Zr5BBi3 (space group P63/mcm), (21-30) surface by r²SCAN => work function 4.0 eV